| compound | symmetry | system | method | result |
|---|---|---|---|---|
| V6GaGe | Pm-3, no. 200 | (001)-plane biaxial strain: +2% | PBEsol | density 6.910 g/cm³; mean distance to the nearest neighbour 2.389 Å; shortest distance from Ga to its first shell of neighbours 2.633 Å; longest distance from Ga to its first shell of neighbours 2.682 Å; strain normal to the (001) plane -2.212 % |
| ScNbZr2F6 | Amm2 | at 3 GPa | rVV10 | density 5.198 g/cm³; mean distance to the nearest neighbour 2.223 Å; shortest distance from Zr to its first shell of neighbours 2.147 Å; longest distance from Zr to its first shell of neighbours 2.434 Å; change in volume -12.13 % |
| W2TiRuO8 | Cm | - | r2SCAN | density 7.834 g/cm³; mean distance to the nearest neighbour 1.933 Å; lattice constant a 9.852 Å; lattice constant b 3.960 Å; lattice constant c 7.765 Å; β of the conventional cell 115.6 ° |
| HfZr3Se8 | P-4m2, no. 115 | - | LDA | density 6.626 g/cm³; mean distance to the nearest neighbour 2.648 Å; lattice constant a 4.548 Å; lattice constant c 13.13 Å; mean distance from the Se site to its first shell of neighbours 3.061 Å |